First-principles data

- the gas-phase dissociation ZnEt(NH2) → Zn(NH2) + C2H5: PBE0-D3(BJ)//ωB97X-D3(BJ) (remark: not checked against measurements) bond strength (BDE, 0 K) 2.84 eV
- rhombohedral LaAlO3, tin-on-aluminum substitution, charge +1, atom: Al with 6 O at 1.90 to 1.91 Å, 5.4 Å from the defect: r2SCAN ground-state Bader charge of Al 2.52 e, change in Al Bader charge relative to the perfect crystal 0.00 e
- surface reaction AlF2_ads → AlF_ads + F_ads on single-crystal Mo(111): harmonic transition-state theory on r²SCAN+rVV10//rev-vdW-DF2 (remark: the same calculation in rev-vdW-DF2 missed its lab check on barriers) log10(k_f/s⁻¹) at 200 °C 4.8, log10(k_f/s⁻¹) at 300 °C 6.4, log10(k_f/s⁻¹) at 400 °C 7.5, 300 °C reverse rate constant per site at unit coverages, log10(k/s⁻¹) 10.1
- Sc-doped wurtzite AlN with Sc on 41.7% of cation sites, (0001) film at -1% biaxial strain, one quasi-random Al28Sc20N48 cell, uniform polarization reversal through the layered hexagonal structure: PBEsol (remark: the same calculation in r2SCAN+rVV10 missed its lab check; real films switch at far lower fields) intrinsic coercive field from max. dE/dP along the path, forward switching 18.1 MV/cm, theoretical intrinsic coercivity from the steepest slope of the polarization-reversal path, backward 18.3 MV/cm
- LaPdGa6 (space group P4/mmm), r2SCAN structure: r²SCAN + Boltzmann transport with a constant mean free path (remark: this method missed its lab check; so anisotropic that a polycrystal's value can lie far from the mean) ordinary Hall coefficient R_0 at 295 K in a weak field parallel to a (negative for electron-like carriers) 8.21 ×10⁻¹⁰ m³/C, weak-field ordinary Hall constant at 295 K for a c-axis field (positive if hole-like) 3.16 ×10⁻¹⁰ m³/C, ordinary R_H at 295 K (low-field limit, directional average, negative if electron-like) 6.53 ×10⁻¹⁰ m³/C
- RhBe (space group Pm-3m): TASK (remark: not checked against measurements) resistivity–mean free path product, constant-λ approximation 5.54 ×10⁻¹⁶ Ω m²
- monoclinic Ga2O3, cobalt-on-gallium substitution, charge -1, spin 3/2, on the Ga site with 6 O at a mean 2.00 Å, about Cs symmetry, nucleus: O with 2 Ga at 1.81 Å and 1 Co at 2.00 Å, 2.0 Å from the atom with the most spin: HSE06 a_iso(¹⁷O) -17.6 MHz, anisotropic part b of the ¹⁷O hyperfine interaction (A∥ = a_iso + 2b) -1.69 MHz, oxygen-17 quadrupole coupling constant (QCC) 5.86 MHz, asymmetry parameter of the electric-field-gradient (EFG) tensor 0.35, atomic spin population (Voronoi partitioning) 0.044 electrons, s-projected spin magnetization within the atom's PAW sphere 0.006 electrons
- polar dissociation of an isolated RuOCl2 molecule to RuCl2⁺ and O⁻ by electron impact: r²SCAN-D4//ωB97X-D3(BJ) (remark: not checked against measurements; a ground state's spin is unsure) thermodynamic threshold energy at 0 K 12.54 eV
- Be-doped m-Hf0.5Zr0.5O2 (P21/c), 3.12 cat% Be, with 1.56% compensating O vacancies, stress-free, one quasi-random Zr16Hf15BeO63 cell: r2SCAN mean static relative permittivity at constant strain 18.5, minimum principal value of the static relative permittivity tensor at fixed strain 15.4, intermediate principal static dielectric constant at constant strain 19.5, maximum principal value of the clamped static dielectric tensor (constant strain) 20.6
- gaseous InCl(OiPr), name: chloro(isopropoxo)indium: B2GP-PLYP-D3(BJ)//ωB97X-D3(BJ) (remark: not checked against measurements) vertical ionization energy 8.32 eV, E(neutral) − E(anion) with both at the neutral equilibrium geometry 2.28 eV, adiabatic electron affinity EA_ad 2.99 eV, vertical detachment energy of the anion 3.46 eV
- gas-phase dissociation SeH(NMe2) → SeH + NMe2: ωB97M-V//ωB97X-D3(BJ) (remark: not checked against measurements) bond strength (BDE, 0 K) 1.97 eV
- amorphous indium gallium zinc oxide with an atomic ratio of In:Ga:Zn = 3:1:1, O atom (bonded to 2 In and 2 Zn; 3.15 Å from the defect) at interstitial H (charge -1; as H on metal; nearest metals Zn at 1.6 Å, Zn at 1.7 Å, In at 2.6 Å, In at 2.7 Å and In at 3.5 Å): HSE06 on r²SCAN geometries (remark: such values missed their lab check; a learned potential made the glass; usually not the lowest form at this charge; includes a lasting rearrangement of the glass; the sign means little, as η is near 1) ¹⁷O C_Q 2.19 MHz
- solid Ga(C13H20N2O2)Cl (C13H20N2O2 has SMILES CC([O-])=CC(C)=NCCCN=C(C)C=C(C)[O-]), molecular crystal, space group P-1, 2 formula units per primitive cell: r²SCAN-D4//rev-vdW-DF2 (remark: the same calculation in rev-vdW-DF2 missed its lab check on differences between like compounds) static-lattice sublimation energy 145.7 kJ/mol, Δ_subH at 298 K (approximated by static Δ_subE − 2RT) 140.8 kJ/mol, D4 dispersion contribution to the static sublimation energy 78.2 kJ/mol
- Ti7Br16 (space group Pnnm): rev-vdW-DF2 (remark: has imaginary modes; open d shells are described poorly without a U) maximum phonon frequency without non-analytical term correction (NAC) 316 cm⁻¹, E_ZPE 0.028 eV atom⁻¹, S_vib at 298 K per mole of formula units 860.4 J/(mol K)
- polar orthorhombic (Pca21) HfO2 with Ba on 3.12% of the cation sites and compensating vacancies on 1.56% of the O sites, (001) film at 0% biaxial strain, one quasi-random Hf31BaO63 cell, uniform polarization reversal with oxygen crossing the cation planes, through Pbcm: PBEsol (remark: the same calculation in r2SCAN+rVV10 missed its lab check; real films switch at far lower fields) intrinsic coercive field from max. dE/dP along the path, forward switching 20.4 MV/cm, theoretical intrinsic coercivity from the steepest slope of the polarization-reversal path, backward 18.8 MV/cm
- Si vacancy near the interface of HfO2/SiO2 on Si0.75Ge0.25(001) strained to Si, 1.7 Å into the Si0.75Ge0.25 from interface 1, the upper (001) face of Si0.75Ge0.25 against SiO2, at a site bonded to 1 Ge + 3 Si, Fermi level at the VBM of Si0.75Ge0.25, against Si: r2SCAN (remark: one site in one model; not checked against measurements) defect formation energy in charge state +1 3.66 eV
- hydroxylated m-HfO2(-111) with 2.3 terminal and 2.3 bridging OH groups per nm², reaction O-H* + SiMe3(NEt2) → O-SiMe3* + HNEt2 (first ligand exchange), 1.31 nm² cell: RPBE//r²SCAN+rVV10 (remark: not checked against measurements) ΔE_ads before reaction (negative if bound) 0.52 eV, reaction energy ΔE, separated reactants → separated products -0.33 eV, reaction energy at the most stable site found, from separated reactants to separated products -0.50 eV, E(adsorbed products) − E(separated reactants), before desorption 0.78 eV, desorption energy of the gaseous product -1.11 eV
- ZrO2 (polar orthorhombic, No. 29) doped with Ge and Ti on 3.12% and 3.12% of the cation sites respectively, stress-free, one quasi-random Zr30GeTiO64 cell, single domain, axis 1 the long one and 3 along the polarization as counted from fluorite: LDA (remark: not checked against measurements) piezoelectric modulus d33 -3.5 pm/V, piezoelectric modulus d31 -3.0 pm/V, piezoelectric modulus d32 -3.2 pm/V, piezoelectric modulus d15 -4.1 pm/V, piezoelectric modulus d24 11.7 pm/V, effective piezoelectric coefficient d33,f of a clamped film along c -5.47 pm/V
- amorphous In-Zn-O with In:Zn = 1:5, Zn atom (bonded to 4 O; 3.65 Å from the defect) at an O vacancy (charge +2; the missing O was bonded to 3 In; nearest metals In at 2.1 Å, In at 2.3 Å, In at 2.9 Å, Zn at 2.9 Å and Zn at 3.1 Å): LAK on r²SCAN geometries (remark: such values missed their lab check; a learned potential made the glass; includes a lasting rearrangement of the glass; the sign means little, as η is near 1) C_Q (e²qQ/h) of ⁶⁷Zn 22.4 MHz
- InP (space group F-43m), substitutional As on the In site at the (111) intrinsic stacking fault, charge 0: r²SCAN (VASP) relaxation volume far from the fault -0.4 Å3
- amorphous In-Ga-Zn oxide (In:Ga:Zn = 2:3:1), O atom (neighbours Ga at 1.85 Å (which has 4 O), Zn at 2.05 Å (5 O), In at 2.24 Å (6 O); 3.04 Å from the defect) at an O vacancy (charge +1; the missing O was bonded to 1 In and 2 Ga; nearest metals Ga at 1.7 Å, In at 2.1 Å, Ga at 2.3 Å, Ga at 3.2 Å and Ga at 3.7 Å): HSE06 on r²SCAN geometries (remark: a learned potential made the glass; this form is never the stable one in HSE06) s-projected atomic spin population (PAW sphere) 0.006 electrons, p spin population ρ_p inside the atom's PAW sphere 0.041 electrons
- bare W(110), reaction [C11H19O2]* + HfCp(NMe2)3 → NMe2* + [C11H19O2]Hf(C5H5)(NMe2)2* (HfCp(NMe2)3 = (cyclopentadienyl)tris(dimethylamido)hafnium) at a full inhibitor layer of 2,2,6,6-tetramethyl-3,5-heptanedione (enol) (bound by Hthd → C11H19O2* + ½ H2; 1.3 per nm²), 1.48 nm² cell, gas at 10 Pa: transition-state theory on optB88-vdW//r²SCAN+rVV10 (remark: not checked against measurements; from a constrained structure, not a true saddle; with estimated vibrations) log10 of the forward rate constant from the adsorbed state (s⁻¹) at 250 °C -51.4
- the gas-phase dissociative electron attachment e⁻ + InCl(OMe) → In(OMe) + Cl⁻: PBE0-D3(BJ)//ωB97X-D3(BJ) (remark: not checked against measurements) thermodynamic threshold energy at 0 K -1.44 eV
- bilayer-stepped 4H-SiC(0001):H surface, reaction SiH2(g) + H* → SiH3* (insertion in a surface bond) at a surface C atom at a step's edge, 2.62 nm² cell: rev-vdW-DF2//r²SCAN+rVV10 (remark: not checked against measurements; a structure isn't fully relaxed) ΔE_ads before reaction (negative if bound) -0.30 eV, energy of reaction, from isolated reactants to product -2.19 eV